compound, case, theory, remark, initial-state contribution to the O 1s binding energy shift from the average over O atoms in the defect-free film [eV], "initial-state contribution to the O 1s binding energy shift, referenced to the same atom with no defect present [eV]"
amorphous InGaZnO4, "O atom (bonded to 1 In and 3 Zn; 2.70 Å from the defect) at an O vacancy holding one H (charge -1; as H on metal; the missing O was bonded to 2 Ga and 1 Zn; nearest metals Ga at 1.9 Å, Zn at 2.1 Å, Ga at 2.7 Å, Ga at 3.1 Å and Zn at 3.4 Å)", DFT-r2SCAN, "not checked against measurements; a learned potential made the glass; it may ionize in a larger cell; metals trap two of the electrons, and in HSE06 such forms are almost never as stable as charge +1; without the cell's charged background, about 0.2 eV higher per unit of positive charge; with the core hole its sign may differ", 0.19, -0.14